DFT results

crystal & case & method & remark & result \\
\hline
transition state of the gas-phase ligand exchange Cu(iPr-amd) + SiH2Cl2 → CuH + SiHCl2N(C(CH3)(NCH(CH3)2))(CH(CH3)2) & singlet path; iPr-amd: N,N'-diisopropylacetamidinate & ωB97X-D3(BJ) & - & absolute value of the imaginary frequency 164 cm⁻¹; Cu–Si distance for the extra bond between the two reactants 2.29 Å; Mayer bond order for the additional inter-reactant Cu-Si bond 0.64; total Hirshfeld charge of the reactant 1 fragment 0.14 e \\
CH3CH2OH(ads) → CH3CHOH(ads) + H(ads) on Rh(111) at a F precoverage of 9.9 nm⁻² & 1.01 nm² cell & r²SCAN+rVV10//rev-vdW-DF2 & the same calculation in rev-vdW-DF2 missed its lab check on clean surfaces' barriers; includes a transfer of charge that depends on the cell, and is probably overstated; the slab's lower magnetic state isn't used & reverse barrier referenced to the products adsorbed separately 1.04 eV \\
OH/H-terminated Si(100)-(2×1) (one of each per dimer, all OH on the same side of the dimer row) & O atom (in a molecule with no bond to the surface; bonded to C; accepting an H bond from O) of intact adsorbed EtCOOH, coverage 0.85 per nm² & r²SCAN on r²SCAN+rVV10 geometries & the surface is metastable, as it has a lower form; at best metastable, as a reacted form is lower & Bader atomic charge q(O) in the electronic ground state -1.25 e; q_Bader(O) with the core hole (hole charge included) -0.71 e; Bader electrons gained by the adsorbate upon core-hole creation (overestimates the charge transfer) 0.10 \\
parallel-stacked bilayer GaS in the AbbA BccB configuration & under a vertical pressure of 1 GPa, sites lettered from the bottom, anions in capitals & rev-vdW-DF2 with spin-orbit coupling & not checked against measurements & E_VBM − E_vac (top-side vacuum, k at 0.17 of Γ→K) -6.072 eV; wavefunction weight on layer 1 from the bottom at the valence band edge E_v 49 %; wavefunction weight on layer 2 from the bottom at the valence band edge E_v 51 %; conduction band minimum at Γ relative to the top vacuum level -4.097 eV; share of the CBM partial charge density in layer 1 from the bottom 51 %; share of the CBM partial charge density in layer 2 from the bottom 49 % \\